Formula & Space group & Method & Heat of formation [eV/atom] \\
\hline
Pb6CdSe7 & I4/mmm & r²SCAN+rVV10 & -0.66 \\